Computed values

hafnium replacing one cobalt atom in the outermost layer of the (110) surface of CoSi₂ terminated by cobalt and silicon, off-site relaxation of Hf
functional: rev-vdW-DF2
vertical offset of Hf above the highest atoms of the clean substrate: 0.81 Å
off-site displacement of Hf: 0.81 Å
distance between Hf and the closest Si atom: 2.66 Å
Bader effective charge of Hf: 1.16 e
Δr_max (host atoms): 0.30 Å

one Hf solute atom at a substitutional site 3.4 Å under the FM Ni(100) surface
functional: rev-vdW-DF2
vertical offset of Hf above the highest atoms of the clean substrate: -3.40 Å
off-site displacement of Hf: 0.05 Å
distance between Hf and the closest Ni atom: 2.51 Å
Bader effective charge of Hf: 1.38 e
magnetic moment change of the slab: -3.8 Bohr magnetons
Δr_max (host atoms): 0.14 Å

single hafnium atom substituted into the molybdenum lattice 0.7 Å beneath the (111) face
functional: rev-vdW-DF2
vertical offset of Hf above the highest atoms of the clean substrate: -0.53 Å
off-site displacement of Hf: 0.20 Å
distance between Hf and the closest Mo atom: 2.75 Å
Bader effective charge of Hf: 0.81 e
Δr_max (host atoms): 0.20 Å